* OH-covered amorphous SiO2 (4.1 nm⁻²), etch step (*O)2SiF2 + HCl(g) → (*O)SiClF2 + *OH (HCl breaking the Si-O back bond; once the site has reacted with 1 HF), bonded neighbors of one Si in the initial state: F (1.57 Å), F (1.58 Å), O (1.59 Å), O (1.61 Å), lateral cell area 1.45 nm²: HSE06-D3(BJ)//r²SCAN+rVV10 (remark: not checked against measurements; one patch of a glass that a learned potential made; one site of one small amorphous model; the surface is metastable, as it has a lower form) adsorption energy before reaction (negative if bound) -0.45 eV, reaction energy (from the separated reactants to the product) -0.03 eV, reaction energy (from the separated reactants to the product, at the best site found) -0.11 eV
* unpassivated, adsorbate-free Si(001) surface, 2×1, reaction SiH3CH3(g) → SiH2CH3* + H* (dissociative adsorption) at the two atoms of one dimer (bare Si and bare Si), surface cell area 2.36 nm²: HSE06-D3(BJ)//r²SCAN+rVV10 (remark: not checked against measurements) adsorption energy before reaction (negative if bound) -0.73 eV, reaction energy (from the separated reactants to the product) -2.41 eV